DFT results

| Formula | Space group | Case | Method | Remark | Result | expt. |
|---|---|---|---|---|---|---|
| gas-phase dissociation Rh(acac)(C4H6) → Rh(acac) + 1,3-C4H6 | - | acac: acetylacetonato, ligand: butadiene | ωB97M-V//ωB97X-D3(BJ) | not checked against measurements; a ground state's spin is unsure; spin-contaminated | bond cleavage energy at 0 K 2.87 eV | - |
| fluorine substituting for oxygen in amorphous InGaZnO4 with a low density of 4.75 g/cm³ | - | averaged over 4 sites with the defect anion coordinated by 1 Ga and 1 Zn, EF at the CBM, referenced to ½F2 and ½O2 | HSE06 | a learned potential made the glass; not checked against measurements; some of its traps are shallow in r2SCAN, and may ionise in a larger cell | defect formation energy, q = -1 0.03 eV | - |
| a-Si3N4 with 4.3 NH2 sites and 4.3 NH sites per nm² of surface | - | Hf atom (bonded to 4 Cl, and to 2 N of the surface) of intact adsorbed HfCl4, adsorbed at a surface density of 0.86 × 10¹⁴ per cm² | PBEsol ΔSCF on r2SCAN+rVV10 geometries | not checked against measurements; one small patch, and a learned potential made the glass; the surface is metastable, as it has a lower form; less sure, as electrons probably drifted into a level that the hole pulls down; less sure for a transition metal in a compound | shift in Hf 4f7/2 core ionisation energy relative to hafnium attached to 4 Cl in HfCl4 gas -3.10 eV | - |
| LaLuO3 (perovskite) | - | (001) layer biaxially strained by -1%, P21/m space group | r2SCAN+rVV10 | not checked against measurements; 4f levels left out | computed electronic band gap 5.13 eV | - |
| the gas-phase dissociative ionization e⁻ + 1-C4H8 → CH2CHCH2CH2 + H⁺ + 2 e⁻ | - | parent molecule: 1-butene | r2SCAN-D4//ωB97X-D3(BJ) | - | Eth (thermochemical, 0 K) 17.68 eV | - |
| pristine Si0.5Ge0.5(100) with buckled dimers in a p(2×2) arrangement | - | Cl atom (bonded to Si of the surface) of reacted SiHCl3 (split into Cl2HSi (on Ge) and Cl (on Si)), adsorbed at a surface density of 0.82 × 10¹⁴ per cm² | PBEsol ΔSCF on r2SCAN+rVV10 geometries | not checked against measurements; one random arrangement of the alloy; other products may be lower | ΔBE(Cl 2p3/2) vs. Cl bonded to Si in SiHCl3(g) -2.74 eV | - |
| the aqueous cleavage of the Si-O bond of SiF3-OH by water | - | 3 further explicit waters, in pure water, associative path | ωB97M-V/C-PCM//B3LYP-D4 | this method missed its lab check | Gibbs energy of activation at 25 °C taken as the largest increase from the reactants or any preceding minimum 22.0 kJ/mol; log10(k_Eyring/s⁻¹) per bond at 25 °C in pure water 8.9 | - |
| P4mm KNbO3(001) ferroelectric capacitor with SrO-terminated SrMoO3(001) top and bottom electrodes in short circuit | - | 17 cation planes thick, ending in NbO2, cubic perovskite SrMoO3 strained to fit the film, abrupt single-domain model, planes counted from the interface that the polarization points away from | r2SCAN+rVV10 | not checked against measurements | polar cation–anion off-centring along the film normal in cation layer 7 0.11 Å; polar cation–anion off-centring along the film normal in cation layer 8 0.06 Å; polar cation–anion off-centring along the film normal in cation layer 9 0.06 Å; polar cation–anion off-centring along the film normal in cation layer 10 0.02 Å; polar cation–anion off-centring along the film normal in cation layer 11 -0.01 Å; polar cation–anion off-centring along the film normal in cation layer 12 -0.03 Å | - |
| aqueous reaction between the OH⁻ anion and Si(OH)2F-CH2SiH3 (a cluster analogue of SiC or SiCO) that breaks the Si–C linkage | - | 3 added explicit waters, c(etchant) = 1 mol/L, along the associative path | PBE0-D3(BJ)/SMD//B3LYP-D4 | this method missed its lab check | Gibbs energy change ΔG for forming the prereaction complex from the separated reactants at 25 °C -21.3 kJ/mol; free energy of TS1 with respect to the isolated reactants at 25 °C (Si–O formation with 2 H transfers) 39.3 kJ/mol; relative Gibbs energy of the intermediate adduct (25 °C, separated reactants taken as zero) 6.5 kJ/mol; Gibbs free energy of TS2 (Si–C bond cleavage with H transfer) relative to the separated reactants at 25 °C 95.0 kJ/mol; G_rel of the product complex (25 °C, reference: infinitely separated reactants) -91.8 kJ/mol | - |
| Ru | P63/mmc | free-standing 1.22 nm thick (11-20) film, 9 atomic layers, 300 K, current along [1-100] | PBEsol on rescaled r2SCAN geometries | not checked against measurements; functionals differ widely on its moments | ballistic conductance per unit width at E − EF = -0.2 eV 11.3 G₀/nm; ballistic conductance per unit width at E − EF = -0.1 eV 12.7 G₀/nm; ballistic conductance per unit width at E − EF = +0.1 eV 12.0 G₀/nm; ballistic conductance per unit width at E − EF = +0.2 eV 13.5 G₀/nm | - |
| cubic Y2O3 | Ia-3 | Zr on Y's site, in its lowest form at each charge | r²SCAN | not checked against measurements | charge-state +1 relaxation volume, Fermi level pinned to the valence band edge -7.1 Å3; relaxation volume in charge state +1 with the Fermi level at the conduction band minimum -2.8 Å3; (dE_f/dε_∥)_min over orientations, (001) biaxial strain, tension positive, q = +1, EF = E_VBM 63 meV/%; max. slope of formation energy vs. (001) biaxial tensile strain across orientational variants of the defect, q = +1, EF = VBM 68 meV/%; dE_f/dε for uniaxial stress ∥ [110] (ε > 0 in tension, q = +1, EF = E_VBM, min. over orientations) 13 meV/%; formation energy change per unit tensile strain under [110] uniaxial stress, highest value over orientations, q = +1, EF at the valence band maximum 38 meV/% | - |
| splitting of chemisorbed CH3Br into adsorbed CH3 and a bromine adatom on Al-terminated Al3Ti(110) | - | - | harmonic transition-state theory on RPBE//rev-vdW-DF2 | - | log10 of the forward rate coefficient in s⁻¹ at 200 °C 4.7; log10 of the forward rate coefficient in s⁻¹ at 300 °C 6.1; log10 of the forward rate coefficient in s⁻¹ at 400 °C 7.0; log10 of the backward rate constant in site⁻¹ s⁻¹ at 300 °C and unit coverages -6.0; log10 of the fraction of gas-phase collisions with the surface that lead to reaction at 300 °C -9.1 | - |
| ferroelectric orthorhombic HfO2 | - | interstitial tungsten atom | DD-RSH-CAM | a lower state may be missing; spin-orbit coupling matters here, and is left out; less sure for a partly filled d or f shell; an unsure finite-size correction; this method missed its lab check | (+6/+5) thermodynamic transition level above the valence band edge 2.10 eV; (+6/+5) thermodynamic transition level below the conduction band edge 5.00 eV | - |
| stack of nitrided SiO2 on Si(001) | - | interface #2 | HISS | one small model of the interface; the same calculation in HSE06 missed its lab check | valence band offset, E_VBM(Si) − E_VBM(a-SiO2) 4.27 eV; ΔEC = EC(a-SiO2) − EC(Si) 2.86 eV | - |
| amorphous Al2O3 surface with an OH density of 7.2 nm⁻² | - | bis(ethylcyclopentadienyl)ruthenium adsorbed on a full inhibitor layer of ethanol (bound by EtOH + OH* → C2H5O* + H2O; 5.4 per nm²), 1.11 nm² supercell | transition-state theory on ωB97M-V//r2SCAN+rVV10 | not checked against measurements; one patch of a glass that a learned potential made; the slab has a lower form; with estimated vibrations | Arrhenius activation energy of molecular desorption at 250 °C 0.79 eV; log10 of the molecular desorption rate constant in s⁻¹ at 150 °C 8.8; log10 of the molecular desorption rate constant in s⁻¹ at 250 °C 10.6; log10 of the molecular desorption rate constant in s⁻¹ at 350 °C 11.9 | - |
| water-solvated [RuF3(H2O)3] complex | - | octahedral, one unpaired electron | ωB97M-V/SMD//B3LYP-D4 with no outer waters | - | smallest WBI between Ru and a bonded F atom 0.45; highest Wiberg bond index (WBI) between Ru and F 0.50; Wiberg bond index between ruthenium and the aqua ligand 0.31 | - |
| O vacancy with added S near the amorphous Al2O3/amorphous InGaZn4O7 interface | - | 0.2 Å from interface 1 on the amorphous Al2O3 side | HSE06 | one site in one model; this method missed its lab check | Fermi-contact term A_iso for S-33, atom of highest spin density, q = +1 41.2 MHz | - |
| HfN | Fm-3m, no. 225 | Al randomly substituted for Hf, 12.0 defects per 100 lattice sites, i.e. 24% of the Hf sublattice | PBEsol | - | mass density 12.1 g/cc; relative volume difference from the pristine crystal with the same number of sites (uncertain by 0.5 percentage points or more) -5.2 % | - |
| NiAs-type RhTe | - | (0001) single crystal, in-plane transport perpendicular to [11-20], fully diffuse surface scattering (p = 0) | r2SCAN + a Boltzmann size-effect model | not checked against measurements; its bulk resistivity comes from a calculation that missed its lab check | line resistivity at 295 K (5 nm CD, aspect ratio 1) 57.0 micro-ohm cm; line resistivity at 295 K (10 nm CD, aspect ratio 1) 41.9 micro-ohm cm; line resistivity at 295 K (20 nm CD, aspect ratio 1) 34.6 micro-ohm cm | - |
| amorphous SiO2 surface with an OH density of 4.1 nm⁻² | - | reaction O-H* + MoOCl4 → O-MoOCl3* + HCl at a full inhibitor layer of (dimethylamino)trimethylsilane (bound by SiMe3(NMe2) + H* → SiC3H9* + C2H7N; 2.8 per nm²), less one molecule per cell,, 1.45 nm² supercell | r2SCAN+rVV10 | not checked against measurements; one patch of a glass that a learned potential made; the slab has a lower form | saddle-point energy relative to the isolated reactants 0.31 eV; activation barrier from the adsorbed state 0.94 eV; TS energy on the inhibited surface relative to that on the uninhibited surface, each at its best site 0.75 eV; reaction energy from the separated reactants to the adsorbed products -0.14 eV; reaction energy between isolated reactants and isolated products 0.17 eV | - |
| zinc-blende InAs | F-43m, no. 216 | tellurium at the arsenic position, under the most favourable growth conditions for the dopant, Δμ_Te = -0.88 eV and Δμ_As = -0.72 eV relative to the elemental phases | r2SCAN+rVV10 with HSE06 band edges + a hydrogenic model with r2SCAN's band mass | not checked against measurements | E_form at the VBM (q = 0) -0.05 eV | - |
| NiSi2 | Fm-3m, no. 225 | (210) facet, outer planes as cut: Si2/Ni/Si2/Ni at depths of 0.0/0.6/1.2/1.8 Å | optB88-vdW//rev-vdW-DF2 | not checked against measurements | workfunction 4.94 eV | NiSi2 (Fm-3m): work function = 5.03 eV |
| Si-Sn bond breaking by HF2⁻(aq) in SiGeSn modeled as a SiH2(OH)-SnH3 cluster | - | adduct-free direct pathway, 1 M etchant, 3 added explicit waters | DLPNO-CCSD(T)/CBS//B3LYP-D4 plus ωB97M-V/SMD solvation | this method missed its lab check | Gibbs energy change ΔG for forming the prereaction complex from the separated reactants at 25 °C 24.1 kJ/mol; Gibbs energy of the first transition state relative to the separated reactants (Si-F forms, Si-Sn breaks and 2 H transfers, 25 °C) 68.8 kJ/mol; Gibbs energy of the first intermediate relative to the separated reactants (with the bond broken and a new group on the center, 25 °C) -6.5 kJ/mol; Gibbs energy change from the separated reactants to transition state 2 (formation of the Si–F bond accompanied by hydrogen transfer) at 25 °C 18.9 kJ/mol; second-intermediate free energy referenced to the free reactants (bond broken, entering group bonded to the centre, 25 °C) -0.8 kJ/mol; ΔG(isolated reactants → IM3) at 25 °C (bond broken and new group on the center in IM3) -18.8 kJ/mol | - |
| gas-phase dissociative ionization e⁻ + SnEtCl2 → SnCl2⁺ + C2H5 + 2 e⁻ | - | - | PBE0-D3(BJ)//ωB97X-D3(BJ) | not checked against measurements | Eth (thermochemical, 0 K) 10.73 eV | - |
| full-Heusler Ni2TiSn | - | relaxed using the r2SCAN functional | HSE06 + Boltzmann transport with a constant relaxation time | the same calculation in r2SCAN missed its lab check on Hall coefficients for a constant mean free path; the lattice has imaginary phonons at 295 K in one or more functionals | ordinary Hall coefficient for ωcτ ≪ 1 at 295 K (RH < 0 for electrons) 2.44 ×10⁻¹⁰ m³/C | - |
| NiAl | Pm-3m | free-standing 1.86 nm thick (100) film, 13 atomic layers, both faces Al-terminated, 300 K, current along [011] | PBEsol on rescaled r2SCAN geometries | not checked against measurements | Sharvin conductance per unit width 24.4 G₀/nm; ballistic conductance per unit cross-sectional area 1.02 ×10¹⁵ S/m²; (G_bal/A)/(G_bal/A)_bulk 0.985; electrical conductivity normalized to the bulk value for the same constant relaxation time 0.947 | - |
| Yb-doped monoclinic ZrO2 (P21/c) with Yb on 18.8% of cation sites and charge-compensating vacancies on 4.69% of O sites | - | zero external stress, random alloy modelled by one Zr26Yb6O61 SQS | r2SCAN+rVV10 | not checked against measurements; the monoclinic phase is strongly distorted | mean optical dielectric constant 4.64 | - |
| dissociative electron attachment to gas-phase SiH2FBr yielding F⁻ and SiH2Br | - | - | r2SCAN-D4//ωB97X-D3(BJ) | not checked against measurements | Eth (thermochemical, 0 K) 3.06 eV | - |
| Ir | Fm-3m, no. 225 | substitutional Al (Ir site) at the 1/2⟨110⟩ dislocation of edge character, b = 1/2⟨110⟩, ξ ∥ ⟨112⟩, (111) glide plane, defect repeated periodically every 9.4 Å along the line | PBEsol | the same calculation in r2SCAN missed its lab check in other metals | segregation energy to the dislocation, sign chosen so that positive means attraction 0.49 eV | - |
| HfZrO4 | Pc, no. 7 | oxygen monovacancy adjacent to gallium at the hafnium position, polar orthorhombic, layer-by-layer Hf/Zr ordering on (001), defect charge -1, O site (nearest neighbors: 2 Hf at 2.04–2.14 Å, 1 Zr at 2.17 Å) | r²SCAN | such values missed their lab check, which had only other elements; the frozen core may make Hf's shifts 10 to 20% too large | Hf 4f XPS binding energy shift from the pristine host (initial-state approximation, one atom 2.6 Å away from the defect center) -0.01 eV; Hf 4f XPS binding energy shift from the pristine host (initial-state approximation, one atom 4.0 Å away from the defect center) -0.30 eV; Hf 4f XPS binding energy shift from the pristine host (initial-state approximation, one atom 4.8 Å away from the defect center) -0.36 eV | - |
| adsorbate-free Mo(110) | - | surface Mo atom (bonded to 10 Mo, and to N of the adsorbate; level with the adsorbate-free surface's top heavy atom) beside intact adsorbed trisilylamine, adsorbed at a surface density of 0.89 × 10¹⁴ per cm² | r2SCAN on r2SCAN+rVV10 geometries | partly dissociated, with a bond stretched by over 18%; at best metastable, as a reacted form is lower | ground-state QTAIM charge of Mo 0.32 e; atoms-in-molecules (AIM) charge on Mo with the core vacancy present and its charge counted -0.18 e | - |
| amorphous In-Ga-Zn oxide (In:Ga:Zn = 3:1:1) | - | O atom (bonded to 4 In; 3.77 Å from the defect) at interstitial H (charge +1; as a hydroxyl; nearest metals Ga at 2.5 Å, Zn at 2.6 Å, In at 2.7 Å, In at 2.9 Å and In at 3.1 Å) | r²SCAN | not checked against measurements; a learned potential made the glass; without the cell's charged background, about 0.2 eV higher per unit of positive charge; with the core hole its sign may differ | initial-state O 1s core-level binding energy shift relative to the O average in the defect-free film 0.07 eV; O 1s binding energy shift in the initial-state approximation, relative to the same atom without the defect 0.04 eV | - |